Calculated properties

According to RPBE ΔSCF on r2SCAN+rVV10 geometries, an N atom (in NO; bonded to O, and to 3 Cu of the surface) of reacted FNO (split into F (on Cu) and NO (on Cu)) on clean Cu(111) surface (1.14 nm⁻² coverage) (remark: not checked against measurements; other products may be lower) has a N 1s BE shift (adsorbate-free surface WF added, ref. N bound to O and F in FNO gas) of -8.72 eV.

At the r2SCAN ΔSCF level, Si on N's site next to interstitial O in β-Si3N4 in P63/m (charge -1, on the N site with 3 Si at 1.73 to 1.74 Å, atom: N with 3 Si at 1.68 to 1.81 Å, 2.5 Å from the defect) (remark: such values missed their lab check) shows a N 1s core-level shift relative to the same site in the perfect crystal of -1.19 eV, a ΔEB(N 1s) relative to the perfect-crystal N site average of -1.09 eV, an initial-state contribution to the N 1s core-level shift relative to the same site in the perfect crystal of -1.06 eV and a final-state contribution to the N 1s core-level shift relative to the same site in the perfect crystal of -0.13 eV.

At the PBEsol ΔSCF on HSE06 geometries level, an N atom (bonded to 3 Ga at 1.87 to 1.88 Å; 3.6 Å from the defect's centre; 0.8 Å into the Al0.25Ga0.75N from the interface at the N face (000-1) of Al0.25Ga0.75N) at a Si dangling bond (backed by three N) (charge 0; spin moment 1 μB; 1.0 Å into the amorphous Si3N4 from the interface at the N face (000-1) of Al0.25Ga0.75N) in a stack of Si3N4 on polar-face Al0.25Ga0.75N (remark: atoms' shifts narrowly missed their lab check; one small model of the interface; the mean of any spin-split line) shows a N 1s core-level shift relative to the mean binding energy inside defect-free Al0.25Ga0.75N of -0.69 eV.

At the PBEsol ΔSCF on r2SCAN geometries level, the vacancy-magnesium pair (v_N–Mg_Al) in Al1 N1 (charge +2, atom: N with 3 Al at 1.83 to 1.88 Å and 1 Mg at 1.98 Å, 2.0 Å from the defect) (remark: such values missed their lab check) shows a N 1s core-level shift relative to the perfect crystal of 0.33 eV.

At the r2SCAN ΔSCF on r2SCAN+rVV10 geometries level, an N atom (in C3H10AlN; bonded to 3 C and Al) of reacted AlH3(NMe3) (split into C3H11AlN (on Ni and Si) and H (on Si)) on bare NiSi(010), in the setting Pnma, whose b is the shortest axis (coverage 0.89 per nm²) (remark: not checked against measurements; the thin slab distorts; the surface is metastable, as it has a lower form; other products may be lower; the hole is probably overscreened in this small cell) shows a core-level N 1s binding-energy shift (relative to N bonded to 3 C and Al in gaseous AlH3(NMe3), after adding the adsorbate-free surface's work function) of -0.42 eV and a final-state (screening) part of the N 1s shift (relative to N bonded to 3 C and Al in gaseous AlH3(NMe3), after adding the adsorbate-free surface's work function) of -1.86 eV.

According to r2SCAN ΔSCF on HSE06 geometries, an N atom (bonded to 3 Si at 1.71 to 1.74 Å; 4.6 Å from the defect's centre; 1.8 Å into the amorphous Si3N4 from the interface) at an O vacancy (charge 0; 1.4 Å into the amorphous SiO2 from the interface) in a stack of SiO2 on the Si3N4 substrate (remark: atoms' shifts narrowly missed their lab check; one small model of the interface; atoms move off their sites) has a N 1s chemical shift relative to the same atom in the absence of the defect of -0.20 eV.

According to r2SCAN ΔSCF on r2SCAN+rVV10 geometries, an N atom (in CH5AlN; bonded to 2 H and Al; accepting an H bond from O) of the adsorbed product of the step O-AlMe2* + NH3 → O-AlMe(NH2)* + CH4 (earlier: AlMe3 monomer binds at O-H and loses Me as CH4) on α-cristobalite SiO2(101) with 4.9 single silanols per nm² (coverage 0.61 per nm²) (remark: not checked against measurements; the product may have lower forms) has a N 1s CLS relative to N coordinated to 3 H in an isolated NH3 molecule of -1.56 eV, a N 1s initial-state shift vs. N bound to 3 H in NH3(g) of 0.16 eV and a screening contribution to the N 1s binding energy shift with respect to N bound to 3 H atoms in gaseous NH3 of -1.72 eV.

At the RPBE ΔSCF on r2SCAN+rVV10 geometries level, an N atom (in NH3, which has no bond to the surface; bonded to 3 H; accepting an H bond from O) of reacted NH2 (turned into NH3 (with H from the slab, with no bond to the surface)) on TiN(111) slab capped by a complete O plane in place of the next N plane, with one O–H bond per three capping O atoms (1.08 nm⁻² coverage) (remark: not checked against measurements; an idealized termination; other products may be lower; a charge-transfer final state, so the main line may lie higher) shows a XPS chemical shift of N 1s vs. N bonded to 3 H in NH3(g) (adsorbate-free surface work function added) of -1.52 eV.